- wurtzite ZnO [P63mc], interstitial Cu, charge +1, no free-carrier scattering, 1e20 defects/cm³: PBEsol (partly with r²SCAN force constants) + T-matrix and Boltzmann transport (remark: the same calculation in r2SCAN missed its lab check on dopants that give free carriers; the defect's scattering is probably a little low; the longest shear waves are probably too slow) mean phonon-defect scattering rate (0.5 THz) 0.050 ns⁻¹, mean phonon-defect scattering rate (1 THz) 1.1 ns⁻¹
- zinc-blende aluminum phosphide [F-43m], S dopant on a P site, defects of charge +1 at 1 × 10²⁰ cm⁻³, no scattering by free electrons or holes: HSE06 (partly with r²SCAN force constants) + T-matrix and Boltzmann transport (remark: the same calculation in r2SCAN missed its lab check on dopants that give free carriers; the defect's scattering is probably a little low) mean phonon-defect scattering rate (1 THz) 0.0027 ns⁻¹, mean phonon-defect scattering rate (1.5 THz) 0.016 ns⁻¹, mean phonon-defect scattering rate (2 THz) 0.062 ns⁻¹, mean phonon-defect scattering rate (3 THz) 0.80 ns⁻¹, mean phonon-defect scattering rate (4 THz) 4.4 ns⁻¹, mean phonon-defect scattering rate (6 THz) 3.8 ns⁻¹
- 4H-silicon carbide [P6_3mc], Ir dopant on a C site, 4H structure, k site of the C sublattice, defect charge +1, 1e20 defects per cm³, phonon-carrier scattering excluded: PBEsol (partly with r²SCAN force constants) + T-matrix and Boltzmann transport (remark: the same calculation in r2SCAN missed its lab check on dopants that give free carriers; the defect's scattering is probably a little low; from a small supercell, whose images affect the defect strongly) mean phonon-defect scattering rate (2 THz) 400 ns⁻¹, mean phonon-defect scattering rate (3 THz) 190 ns⁻¹, mean phonon-defect scattering rate (4 THz) 32 ns⁻¹, mean phonon-defect scattering rate (6 THz) 39 ns⁻¹, mean phonon-defect scattering rate (8 THz) 110 ns⁻¹, mean phonon-defect scattering rate (12 THz) 110 ns⁻¹
- zinc-blende boron phosphide [F-43m], Ta dopant on a B site, defect conc. 1E20/cm³, zero charge, 2 unpaired e⁻: PBEsol (partly with r²SCAN force constants) + T-matrix and Boltzmann transport (remark: the same calculation in r2SCAN missed its lab check; leaves out scattering by the defect's spin or reorientation; from a small supercell, whose images affect the defect strongly) mean phonon-defect scattering rate (1.5 THz) 4.3 ns⁻¹, mean phonon-defect scattering rate (2 THz) 220 ns⁻¹, mean phonon-defect scattering rate (3 THz) 40 ns⁻¹, mean phonon-defect scattering rate (4 THz) 35 ns⁻¹, mean phonon-defect scattering rate (6 THz) 210 ns⁻¹, mean phonon-defect scattering rate (8 THz) 170 ns⁻¹
- hexagonal gallium nitride, La dopant on a Ga site, neutral charge state, defect density 1×10²⁰ cm⁻³: PBEsol (partly with r²SCAN force constants) + T-matrix and Boltzmann transport (remark: the same calculation in r2SCAN missed its lab check; from a small supercell, whose images affect the defect strongly) mean phonon-defect scattering rate (1 THz) 0.46 ns⁻¹, mean phonon-defect scattering rate (1.5 THz) 4.0 ns⁻¹, mean phonon-defect scattering rate (2 THz) 45 ns⁻¹, mean phonon-defect scattering rate (3 THz) 120 ns⁻¹, mean phonon-defect scattering rate (4 THz) 57 ns⁻¹, mean phonon-defect scattering rate (6 THz) 43 ns⁻¹
- alpha-alumina, Be dopant on an Al site, charge state +3, off-center Be, free-carrier scattering neglected, defect concentration 1×10²⁰ cm⁻³: r²SCAN + T-matrix and Boltzmann transport (remark: this method missed its lab check on dopants that give free carriers; the defect's scattering is probably a little low) mean phonon-defect scattering rate (2 THz) 1.6 ns⁻¹, mean phonon-defect scattering rate (3 THz) 8.6 ns⁻¹, mean phonon-defect scattering rate (4 THz) 41 ns⁻¹, mean phonon-defect scattering rate (6 THz) 120 ns⁻¹, mean phonon-defect scattering rate (8 THz) 200 ns⁻¹, mean phonon-defect scattering rate (12 THz) 230 ns⁻¹
- zinc-blende aluminum arsenide [F-43m], Zn in an interstitial position, defects of charge +2 at 1 × 10²⁰ cm⁻³, no scattering by free electrons or holes: PBEsol (partly with r²SCAN force constants) + T-matrix and Boltzmann transport (remark: the same calculation in r2SCAN missed its lab check on dopants that give free carriers; the defect's scattering is probably a little low) mean phonon-defect scattering rate (0.5 THz) 0.019 ns⁻¹, mean phonon-defect scattering rate (1 THz) 0.46 ns⁻¹, mean phonon-defect scattering rate (1.5 THz) 5.3 ns⁻¹, mean phonon-defect scattering rate (2 THz) 90 ns⁻¹, mean phonon-defect scattering rate (3 THz) 62 ns⁻¹, mean phonon-defect scattering rate (4 THz) 86 ns⁻¹
- bixbyite indium oxide, Sr dopant on an In site, In position of site symmetry S6, defect charge -1, defect density 1E20/cm³, electron-phonon scattering not included: PBEsol (partly with r²SCAN force constants) + T-matrix and Boltzmann transport (remark: the same calculation in r2SCAN missed its lab check on dopants that give free carriers; the defect's scattering is probably a little low) mean phonon-defect scattering rate (0.5 THz) 0.013 ns⁻¹, mean phonon-defect scattering rate (1 THz) 0.19 ns⁻¹, mean phonon-defect scattering rate (1.5 THz) 2.7 ns⁻¹, mean phonon-defect scattering rate (2 THz) 52 ns⁻¹, mean phonon-defect scattering rate (3 THz) 31 ns⁻¹, mean phonon-defect scattering rate (4 THz) 18 ns⁻¹
- α-beryllium oxide, H dopant on an O site, defects of charge +1 at 1 × 10²⁰ cm⁻³, no scattering by free electrons or holes: r²SCAN + T-matrix and Boltzmann transport (remark: this method missed its lab check on dopants that give free carriers; the defect's scattering is probably a little low) mean phonon-defect scattering rate (3 THz) 0.73 ns⁻¹, mean phonon-defect scattering rate (4 THz) 2.8 ns⁻¹, mean phonon-defect scattering rate (6 THz) 87 ns⁻¹, mean phonon-defect scattering rate (8 THz) 87 ns⁻¹, mean phonon-defect scattering rate (12 THz) 91 ns⁻¹, mean phonon-defect scattering rate (16 THz) 110 ns⁻¹
- diamond cubic silicon, Pb substitutional, neutral charge state, defect density 1×10²⁰ cm⁻³: PBEsol (partly with r²SCAN force constants) + T-matrix and Boltzmann transport (remark: the same calculation in r2SCAN missed its lab check) mean phonon-defect scattering rate (1 THz) 2.8 ns⁻¹, mean phonon-defect scattering rate (1.5 THz) 100 ns⁻¹, mean phonon-defect scattering rate (2 THz) 290 ns⁻¹, mean phonon-defect scattering rate (3 THz) 39 ns⁻¹, mean phonon-defect scattering rate (4 THz) 60 ns⁻¹, mean phonon-defect scattering rate (6 THz) 76 ns⁻¹
- rhombohedral indium gallium zinc oxide (ZnInGaO4) [R3m], Sn dopant on an In site, ordered host, 1×10²⁰ defects per cm³ in charge state +1, excluding free-carrier scattering: HSE06 (partly with r²SCAN force constants) + T-matrix and Boltzmann transport (remark: the same calculation in r2SCAN missed its lab check on dopants that give free carriers; the defect's scattering is probably a little low; the real, disordered material conducts heat much less well) mean phonon-defect scattering rate (0.5 THz) 0.0026 ns⁻¹, mean phonon-defect scattering rate (1 THz) 0.035 ns⁻¹, mean phonon-defect scattering rate (1.5 THz) 0.15 ns⁻¹, mean phonon-defect scattering rate (2 THz) 0.43 ns⁻¹, mean phonon-defect scattering rate (3 THz) 34 ns⁻¹, mean phonon-defect scattering rate (4 THz) 13 ns⁻¹
- monoclinic gallium oxide, N dopant on an O site, 3-fold O site (bonded to 2 tetrahedral Ga), q = -1, without phonon–carrier scattering, defect density 1e20 cm⁻³: r²SCAN + T-matrix and Boltzmann transport (remark: this method missed its lab check on dopants that give free carriers; the defect's scattering is probably a little low; the longest shear waves are probably too slow) mean phonon-defect scattering rate (1 THz) 0.038 ns⁻¹
- 2H-aluminum nitride, vacant N lattice site, defects of charge +1 at 1 × 10²⁰ cm⁻³, no scattering by free electrons or holes: r²SCAN + T-matrix and Boltzmann transport (remark: this method missed its lab check on dopants that give free carriers; the defect's scattering is probably a little low; a lower structure may have been missed; this charge state may not be the stable one) mean phonon-defect scattering rate (2 THz) 0.36 ns⁻¹, mean phonon-defect scattering rate (3 THz) 2.1 ns⁻¹, mean phonon-defect scattering rate (4 THz) 10 ns⁻¹, mean phonon-defect scattering rate (6 THz) 120 ns⁻¹, mean phonon-defect scattering rate (8 THz) 94 ns⁻¹, mean phonon-defect scattering rate (12 THz) 99 ns⁻¹
- zinc-blende aluminum antimonide, vacant Sb lattice site, defects of charge +3 at 1 × 10²⁰ cm⁻³, no scattering by free electrons or holes: r²SCAN + T-matrix and Boltzmann transport (remark: this method missed its lab check on dopants that give free carriers; the defect's scattering is probably a little low; a lower structure may have been missed; this charge state may not be the stable one) mean phonon-defect scattering rate (0.5 THz) 0.70 ns⁻¹, mean phonon-defect scattering rate (1 THz) 14 ns⁻¹, mean phonon-defect scattering rate (1.5 THz) 140 ns⁻¹, mean phonon-defect scattering rate (2 THz) 130 ns⁻¹, mean phonon-defect scattering rate (3 THz) 110 ns⁻¹
- MgO [Fm-3m], Cr on Mg's site, charge +1, 3 unpaired electrons, no free-carrier scattering, 1e20 defects/cm³: r²SCAN + T-matrix and Boltzmann transport (remark: this method missed its lab check on dopants that give free carriers; the defect's scattering is probably a little low; leaves out scattering by the defect's spin or reorientation) mean phonon-defect scattering rate (2 THz) 0.10 ns⁻¹, mean phonon-defect scattering rate (3 THz) 0.49 ns⁻¹, mean phonon-defect scattering rate (4 THz) 1.7 ns⁻¹, mean phonon-defect scattering rate (6 THz) 19 ns⁻¹, mean phonon-defect scattering rate (8 THz) 53 ns⁻¹, mean phonon-defect scattering rate (12 THz) 73 ns⁻¹
- diamond (carbon), F in an interstitial position, charge state q = 0, spin S = 1/2, defect density 1×10²⁰ cm⁻³: PBEsol (partly with r²SCAN force constants) + T-matrix and Boltzmann transport (remark: the same calculation in r2SCAN missed its lab check; leaves out scattering by the defect's spin or reorientation; from a small supercell, whose images affect the defect strongly; rough, as an atom is too loosely held to be harmonic) mean phonon-defect scattering rate (4 THz) 0.90 ns⁻¹, mean phonon-defect scattering rate (6 THz) 5.4 ns⁻¹, mean phonon-defect scattering rate (8 THz) 150 ns⁻¹, mean phonon-defect scattering rate (12 THz) 17 ns⁻¹, mean phonon-defect scattering rate (16 THz) 70 ns⁻¹, mean phonon-defect scattering rate (24 THz) 96 ns⁻¹
- zinc-blende gallium arsenide [F-43m], Mo in an interstitial position, neutral charge state, defect density 1×10²⁰ cm⁻³: r²SCAN + T-matrix and Boltzmann transport (remark: this method missed its lab check) mean phonon-defect scattering rate (0.5 THz) 0.057 ns⁻¹, mean phonon-defect scattering rate (1 THz) 1.4 ns⁻¹, mean phonon-defect scattering rate (1.5 THz) 19 ns⁻¹, mean phonon-defect scattering rate (2 THz) 130 ns⁻¹, mean phonon-defect scattering rate (3 THz) 100 ns⁻¹, mean phonon-defect scattering rate (4 THz) 96 ns⁻¹
- c-boron arsenide, S dopant on an As site, defects of charge +1 at 1 × 10²⁰ cm⁻³, no scattering by free electrons or holes: PBEsol (partly with r²SCAN force constants) + T-matrix and Boltzmann transport (remark: the same calculation in r2SCAN missed its lab check on dopants that give free carriers) mean phonon-defect scattering rate (1.5 THz) 0.087 ns⁻¹, mean phonon-defect scattering rate (2 THz) 0.27 ns⁻¹, mean phonon-defect scattering rate (3 THz) 1.5 ns⁻¹, mean phonon-defect scattering rate (4 THz) 7.3 ns⁻¹, mean phonon-defect scattering rate (6 THz) 44 ns⁻¹, mean phonon-defect scattering rate (8 THz) 48 ns⁻¹
- zinc-blende GeSi, Bi dopant on a Ge site, ordered host, 1×10²⁰ defects per cm³ in charge state +1, excluding free-carrier scattering: r²SCAN + T-matrix and Boltzmann transport (remark: this method missed its lab check on dopants that give free carriers; the real, disordered material conducts heat much less well) mean phonon-defect scattering rate (0.5 THz) 0.039 ns⁻¹, mean phonon-defect scattering rate (1 THz) 0.94 ns⁻¹, mean phonon-defect scattering rate (1.5 THz) 13 ns⁻¹, mean phonon-defect scattering rate (2 THz) 260 ns⁻¹, mean phonon-defect scattering rate (3 THz) 56 ns⁻¹, mean phonon-defect scattering rate (4 THz) 50 ns⁻¹
- diamond-cubic germanium, W substitutional, defect conc. 1E20/cm³, zero charge, 2 unpaired e⁻: PBEsol (partly with r²SCAN force constants) + T-matrix and Boltzmann transport (remark: the same calculation in r2SCAN missed its lab check; leaves out scattering by the defect's spin or reorientation; from a small supercell, whose images affect the defect strongly; the host's gap nearly or wholly closes in this functional) mean phonon-defect scattering rate (0.5 THz) 0.11 ns⁻¹, mean phonon-defect scattering rate (1 THz) 2.7 ns⁻¹, mean phonon-defect scattering rate (1.5 THz) 90 ns⁻¹, mean phonon-defect scattering rate (2 THz) 110 ns⁻¹, mean phonon-defect scattering rate (3 THz) 66 ns⁻¹, mean phonon-defect scattering rate (4 THz) 16 ns⁻¹
- beta-Si3N4 [P63/m], Er on Si's site, charge -1, no free-carrier scattering, 1e20 defects/cm³: r²SCAN + T-matrix and Boltzmann transport (remark: this method missed its lab check on dopants that give free carriers; the defect's scattering is probably a little low; this method makes the pure crystal's conductivity far too high) mean phonon-defect scattering rate (2 THz) 61 ns⁻¹, mean phonon-defect scattering rate (3 THz) 550 ns⁻¹, mean phonon-defect scattering rate (4 THz) 230 ns⁻¹, mean phonon-defect scattering rate (6 THz) 180 ns⁻¹, mean phonon-defect scattering rate (8 THz) 190 ns⁻¹, mean phonon-defect scattering rate (12 THz) 160 ns⁻¹
- rutile tin dioxide, B dopant on a Sn site, 1×10²⁰ cm⁻³ defects in the -1 charge state, B displaced on relaxation into an interstitial–vacancy-like pair, without phonon–carrier scattering: PBEsol (partly with r²SCAN force constants) + T-matrix and Boltzmann transport (remark: the same calculation in r2SCAN missed its lab check on dopants that give free carriers; the defect's scattering is probably a little low) mean phonon-defect scattering rate (1.5 THz) 5.2 ns⁻¹, mean phonon-defect scattering rate (2 THz) 20 ns⁻¹, mean phonon-defect scattering rate (3 THz) 100 ns⁻¹, mean phonon-defect scattering rate (4 THz) 150 ns⁻¹, mean phonon-defect scattering rate (6 THz) 140 ns⁻¹, mean phonon-defect scattering rate (8 THz) 150 ns⁻¹
- argutite (germanium dioxide), N dopant on an O site, defects of charge -1 at 1 × 10²⁰ cm⁻³, no scattering by free electrons or holes: r²SCAN + T-matrix and Boltzmann transport (remark: this method missed its lab check on dopants that give free carriers; the defect's scattering is probably a little low) mean phonon-defect scattering rate (1.5 THz) 0.027 ns⁻¹, mean phonon-defect scattering rate (2 THz) 0.086 ns⁻¹, mean phonon-defect scattering rate (3 THz) 0.61 ns⁻¹, mean phonon-defect scattering rate (4 THz) 3.6 ns⁻¹, mean phonon-defect scattering rate (6 THz) 24 ns⁻¹, mean phonon-defect scattering rate (8 THz) 23 ns⁻¹
- zinc-blende boron nitride, P dopant on a B site, neutral charge state, defect density 1×10²⁰ cm⁻³: r²SCAN + T-matrix and Boltzmann transport (remark: this method missed its lab check) mean phonon-defect scattering rate (3 THz) 0.27 ns⁻¹, mean phonon-defect scattering rate (4 THz) 0.97 ns⁻¹, mean phonon-defect scattering rate (6 THz) 7.5 ns⁻¹, mean phonon-defect scattering rate (8 THz) 60 ns⁻¹, mean phonon-defect scattering rate (12 THz) 160 ns⁻¹, mean phonon-defect scattering rate (16 THz) 150 ns⁻¹
- wurtzite InN [P63mc], Ga on In's site, neutral, 1e20 defects/cm³: r²SCAN + T-matrix and Boltzmann transport (remark: this method missed its lab check) mean phonon-defect scattering rate (0.5 THz) 0.0072 ns⁻¹, mean phonon-defect scattering rate (1 THz) 0.12 ns⁻¹, mean phonon-defect scattering rate (1.5 THz) 0.67 ns⁻¹, mean phonon-defect scattering rate (2 THz) 2.4 ns⁻¹, mean phonon-defect scattering rate (3 THz) 26 ns⁻¹, mean phonon-defect scattering rate (4 THz) 48 ns⁻¹